Computed values

Formula; Symmetry; Functional; ΔHf [eV/atom]
tetragonal NiPt3; I4/mmm; GGA-PBEsol; -0.04
orthorhombic B2Be2O5; Ccc2; r²SCAN; -2.70